DFT results

## triclinic CuCo2(PO4)2 (P-1)
r²SCAN+U results
bulk modulus B: 96 GPa

## MgSn2O3 (Pnma)
DFT-r2SCAN results
max. principal κL (300 K, BTE, r2SCAN): 6.33 W/mK

## hexagonal ordered Ba1.5Sr1.5AsN (P6_3/mmc)
r²SCAN+rVV10 results
atomic volume: 27.9 A^3/atom

## orthorhombic RbF·H2O (Pnma)
r²SCAN+rVV10 results
enthalpy of formation: -1.84 eV per atom

## tetragonal AgIn3P2Te2 (P-4m2)
r²SCAN+rVV10 results
G: 20 GPa
elastic modulus (E): 54 GPa

## Sc2Hf3Ge4 (P21/c)
DFT-r2SCAN results
CIELAB a* − b*: -4.4

## triclinic Cu2Mg3O2(AsO4)2 (P-1)
r²SCAN+U results
highest magnetic moment on any atom: 0.68 μ_B
magnetisation μ0M: 0.00 T
FM stabilisation energy against the most favourable competing order: -2.1 meV per magnetic atom

## Rb2TcBr6 (Fm-3m)
r²SCAN+rVV10 results
atomic volume: 31.3 A^3/atom

## ScHf6N (C2/c), (11-1) surface
DFT-r2SCAN results
surface energy per unit area: 2.05 J m-2

## orthorhombic Ti3WN6 (Cmc2_1)
DFT-r2SCAN results
κph,a (300 K, r2SCAN BTE): 5.96 W/mK
component of the lattice thermal conductivity tensor along b at 300 K (DFT-r2SCAN, BTE): 2.74 W/mK
c-axis phonon thermal conductivity κph at T = 300 K (Boltzmann transport equation, r²SCAN meta-GGA): 6.54 W/mK
κ-weighted median phonon MFP (r2SCAN, BTE, 300 K): 20.3 nm
average lattice thermal conductivity κL at 300 K without isotope scattering (Boltzmann transport equation, r2SCAN): 5.11 W/mK
proportion of heat-carrying phonon scattering due to four-phonon interactions in an r2SCAN BTE calculation at 300 K: 3.0 %

## (0 1 0)-oriented orthorhombic BaTeO4 surface (Pbcn)
DFT-r2SCAN results
surface energy per unit area: 0.55 J m-2

## orthorhombic CaIrB (Pnma)
DFT-r2SCAN results
transport spin polarization (negative if minority spins dominate): 0.00 %
ħω_p (minimum over directions): 1.53 eV
largest principal plasma frequency: 5.55 eV
resistivity–MFP product: 18.4 10⁻¹⁶ Ω m²
best-axis resistivity scaling figure of merit ρ0 × λ: 8.3 10⁻¹⁶ Ω m²
(ρλ)_max (worst axis): 96.7 10⁻¹⁶ Ω m²

## tetragonal AgCuZnSiTe4 (I-4), temperature: 300
Boltzmann equation in the hybrid HSE06 results
HSE06-BTE ⟨κl⟩ at 300 K: 2.97 W/mK
lowest principal lattice thermal conductivity (LTC) at 300 K from an HSE06 phonon BTE calculation: 2.92 W/mK
lattice thermal conductivity anisotropy ratio κ_max/κ_min at 300 K (BTE, HSE06): 1.02
average frequency-normalised phonon broadening at 300 K at the HSE06 level: 2.1 %
coherence (tunnelling) conductivity normalised to total κL at 300 K (HSE06 + BTE): 3.03 %

## (1 0 0)-oriented B20 MnSi surface
DFT-r2SCAN results
work function: 4.37 eV

## hexagonal RbY3Te4 (P6_3/mmc)
r²SCAN+rVV10 results
atomic volume: 32.6 A^3/atom

## Zn2SiS4 (I-4), temperature: 300
DFT-r2SCAN results
max. principal κL (300 K, BTE, r2SCAN): 11.26 W/mK
average lattice thermal conductivity κL at 300 K without isotope scattering (Boltzmann transport equation, r2SCAN): 11.34 W/mK
proportion of heat-carrying phonon scattering due to four-phonon interactions in an r2SCAN BTE calculation at 300 K: 6.2 %
κ-weighted median phonon MFP (r2SCAN, BTE, 300 K): 205.3 nm
κph,a (300 K, r2SCAN BTE): 11.26 W/mK
component of the lattice thermal conductivity tensor along b at 300 K (DFT-r2SCAN, BTE): 11.26 W/mK

## half-Heusler MgAuSn (F-43m)
the bands' velocities (r²SCAN, with PBEsol's spin-orbit correction) results
plasma frequency ωp (r²SCAN, with any spin-orbit correction): 6.42 eV

## monoclinic ScNbO4 (C2/m)
DD-RSH-CAM with spin-orbit coupling results
computed DD-RSH-CAM minimum direct gap minus fundamental gap: 0.54 eV

## triclinic Pd3Ag6Au2 (P-1)
DFT-r2SCAN results
enthalpy of formation: -0.09 eV per atom

## orthorhombic Li2Pd2Si (Fddd)
r²SCAN+rVV10 results
atomic volume: 13.2 A^3/atom

## monoclinic ScMo2O6 (P2_1)
Boltzmann equation in the hybrid HSE06 results
coherence (tunnelling) conductivity normalised to total κL at 300 K (HSE06 + BTE): 6.57 %
mean relative phonon linewidth at 300 K (BTE, HSE06): 1.90 %

## monoclinic ordered CuGaSe0.5S1.5 (C2)
DFT-r2SCAN results
κph,a (300 K, r2SCAN BTE): 9.60 W/mK
component of the lattice thermal conductivity tensor along b at 300 K (DFT-r2SCAN, BTE): 8.29 W/mK
c-axis phonon thermal conductivity κph at T = 300 K (Boltzmann transport equation, r²SCAN meta-GGA): 9.76 W/mK
κ-weighted median phonon MFP (r2SCAN, BTE, 300 K): 193.1 nm
average lattice thermal conductivity κL at 300 K without isotope scattering (Boltzmann transport equation, r2SCAN): 9.38 W/mK
proportion of heat-carrying phonon scattering due to four-phonon interactions in an r2SCAN BTE calculation at 300 K: 11.9 %

## monoclinic MgZn2Se3 (Cc)
DFT-r2SCAN results
max. principal κL (300 K, BTE, r2SCAN): 12.32 W/mK

## NaCl-type PaC
r²SCAN+rVV10 results
hyperbolic bandwidth: 0.00 eV
chroma C*: 1
lightness in CIE L*a*b* colour space: 66.8
CIELAB a*: 1
b*: 1
lowest principal plasma energy: 5.76 eV